Computed values

Crystal, Symmetry, Case, Theory, Remark, Result
Pb3O4, Pbam, "Ir substituting for Pb (site 1 of 2), 1 in 12", MACE-MPA-0 (machine-learned potential), -, substitutional energy 0.52 eV
B2 TiRu, -, "Na substituting for Ti (Na_Ti), 12.5% Na doping", WC, -, density of electronic states g(E) within roughly 0.4 eV on either side of the Fermi level 0.494 states/eV per atom
U2CoPtSn, Pmc21, -, rVV10, doubtful: the cell and its end members may not have kept one structure, excess enthalpy over a mechanical mixture of P4/mbm U2Co2Sn and P4/mbm U2Pt2Sn 18.42 meV atom⁻¹
YScCu2O4, P-3m1, "Ni substituting for Cu, 1 in 8", hybrid DFT (HSE06), -, theoretical E_gap (HOMO-LUMO) 3.310 eV; total magnetization of the cell 1 Bohr magnetons; maximum spin magnetic moment on a single atom 0.985 Bohr magnetons
CsLiI2, P4/nmm, -, PBEsol+SOC, -, hole effective mass (harmonic mean over directions) 0.645 m₀; VRH shear modulus G 3.63 GPa; Young's modulus (Voigt–Reuss–Hill average) 9.93 GPa; C11 18.84 GPa; C12 18.47 GPa
Cd2Hg3Zn2Te7, "Cm, no. 8", "Se substituting for Te (Se_Te) (site 3 of 7), 1 of 21 replaced", DFT-PBEsol, -, theoretical E_gap (HOMO-LUMO) 0.000 eV
ZrTa2NbN4, "P4mm, no. 99", "Sn substituting for Zr (Sn_Zr), 1 of 4 replaced", MS-PBEl, doubtful: it includes the strain energy of another functional's geometry, substitutional energy 6.30 eV
TiCu3S4, "P-43m, no. 215", -, hybrid DFT (HSE06), -, density of electronic states g(E) within roughly 0.4 eV on either side of the Fermi level 0.615 states/eV per atom
Li2AgPSe4, "I-42m, no. 121", -, r²SCAN+D4, -, ΔHf -0.64 eV/atom
Y3C (010), "Immm, no. 71", 5.0 Å thick, DFT (r2SCAN), doubtful, density of electronic states g(E) within roughly 0.2 eV on either side of the Fermi level 0.745 states/eV per atom
TaNb4CN4, "I4mm, no. 107", -, DFT (r2SCAN), -, density of electronic states g(E) within roughly 0.2 eV on either side of the Fermi level 0.386 states/eV per atom
La8Ge5Sb, I-4, -, hybrid DFT (HSE06), -, density of electronic states g(E) within roughly 0.4 eV on either side of the Fermi level 0.514 states/eV per atom
A15 Nb3Te, -, -, mBEEF, -, average volume per atom 17.8 Å³/atom
YScInN3, P4/nmm, "neutral Y vacancy, 48-atom cell, from the pure elements", DFT-PBEsol, -, defect formation energy 8.95 eV
Ni3Al2 (100), "Fdd2, no. 43", 6.3 Å thick, hybrid DFT (HSE06), -, density of electronic states g(E) within roughly 0.2 eV on either side of the Fermi level 0.395 states/eV per atom
Mg3Y2Si3N8, Pm, "neutral Mg vacancy (site 2 of 2), 32-atom cell, from the pure elements", MS-B86bl, doubtful: it includes the strain energy of another functional's geometry, defect formation energy 4.61 eV